First-principles data

compound, symmetry, system, functional, average outward displacement of the defect's nearest neighbors [angstrom], maximum host-atom displacement [angstrom]
HfOS, P2_13, "neutral missing Hf atom, 24-atom cell", DFT (PBEsol), 0.131, 0.153
Li6SiWS8, P-42m, "neutral missing S atom (4-fold site), 32-atom cell", DFT (PBE), 0.513, 0.596
GaAl2Sb3, P3m1, "neutral Ga-on-Al antisite (site 2 of 2), 24-atom cell", DFT (PBEsol), -0.012, 0.017
HfZrCN, R3m, "neutral Zr-on-Hf antisite defect, under +2% of biaxial strain in the (0001) plane, 28-atom cell", DFT (PBE), 0.023, 0.031